Simulation summary

Q: What does r2SCAN give for an O atom (bonded to 1 In and 2 Ga; 3.79 Å from the defect) at interstitial H (charge -1; as a hydroxyl; nearest metals Ga at 2.4 Å, Zn at 2.5 Å, In at 3.1 Å, Ga at 3.4 Å and Zn at 3.6 Å) in a-InGaZnO4 at a low density of 5.53 g/cm³ (remark: such values missed their lab check; a learned potential made the glass; metals trap two of the electrons, and in HSE06 such forms are almost never as stable as charge +1; includes a lasting rearrangement of the glass)?
A: The electric quadrupole coupling constant C_Q of the O-17 nucleus is 5.25 MHz and the EFG tensor asymmetry is 0.76.